DFT results

Q: What does r2SCAN+SOC give for cubic Ca₆BiSiN₂ in Fm3̄m?
A: The E_f is -0.97 eV atom⁻¹.